formula & symmetry & method & remark & highest zone-center phonon [cm⁻¹] \\
\hline
Al2NiCo & P2/m & MACE-MPA-0 (machine-learned potential) & without LO-TO splitting & 348 \\
AlGaSb2 & P-4m2 & PBE+D4 & without LO-TO splitting & 328 \\